DFT results

Task: estimate the HSE06 hybrid DFT result for PtS2 (platinum disulphide) (P63mc).
Answer: calculated band gap 1.56 eV
In experiments on PtS2 (P-3m1), the band gap is 0.95 eV (layer-type structure).

Q: What does r2SCAN meta-GGA give for Si5As2 (Cmcm)?
A: The total magnetic moment per atom is 0.00 Bohr magnetons per atom.

Q: What does Boltzmann transport at a constant relaxation time (r2SCAN's bands fitted to HSE06's, with spin-orbit coupling) give for Al2 C3 Y2 (R-3m) (temperature: 600, bands: hse06)?
A: The S (undoped, T = 600 K) is -174 μV K⁻¹.

Q: What does r2SCAN+rVV10 give for B4 F4 H16 P4(210) (P21/m)?
A: The E_surf is 0.17 J/m².

Task: estimate the r2SCAN meta-GGA result for C17H50Br (P1).
Answer: difference in reflectivity between polarization directions at a wavelength of 633 nm 53 points

Task: estimate the r2SCAN meta-GGA result for LiC6 (P-6m2).
Answer: formation energy per atom 0.07 eV per atom

Q: What does r2SCAN+rVV10 give for In1 N2 Sc1 (R-3m)?
A: The volume is 11.9 Å3/atom.

Task: estimate the r2SCAN meta-GGA result for Mo1 N1 S1 (R-3m).
Answer: r2SCAN-calculated ε_inf 12.95

Task: estimate the r2SCAN meta-GGA result for BaW6Br3Cl11 (R3).
Answer: total magnetic moment per atom 0.00 Bohr magnetons per atom

Q: What does r2SCAN+rVV10 give for Li2 Mg1 S4 Si1 (Pc)?
A: The density is 2.01 g cm⁻³ and the crystal binding energy relative to isolated atoms is 4.12 eV per atom.

Task: estimate the r2SCAN meta-GGA result for the (01-12) surface of corundum-type In2O3 (R-3c).
Answer: valence band maximum below the vacuum level 6.17 eV
Measurements on In2O3 (Ia-3) find an ionisation energy of 8.15 eV.

Q: What does Boltzmann equation in r2SCAN give for Al1 Cs1 F6 Mg1 (Imma) (temperature: 300)?
A: The average κL (r2SCAN, 300 K) is 2.3 W m-1 K-1, the lattice thermal conductivity along the least conductive direction at 300 K (BTE, r2SCAN) is 1.92 W m-1 K-1, the r2SCAN Boltzmann-transport lattice thermal conductivity anisotropy (highest/lowest direction) at 300 K is 1.49, the r2SCAN Boltzmann-equation mean phonon linewidth relative to frequency at 300 K is 2.60 % and the off-diagonal fraction κOD/κL at 300 K (BTE, r2SCAN) is 21.00 %.